formula & case & theory & remark & substitution energy E$_{sub}$ [eV] \\
\hline
Ni$_{2}$SiO$_{4}$ spinel & $\mathrm{Cu_{Ni}}$, 1-in-8 replacement & r2SCAN+rVV10 & doubtful: it includes the strain energy of another functional's geometry & 1.47 \\